Within DFT-r2SCAN, titanium monoaluminide (space group No. 141) is found to have a Re(ε) at 633 nm of 2.8 and an imaginary part of the dielectric function at 633 nm of 22.
Cu3Mg2P (space group No. 194) was studied in DFT-r2SCAN, where its Re(ε) at 633 nm equals 5.4 and its imaginary part of the dielectric function at 633 nm equals 20.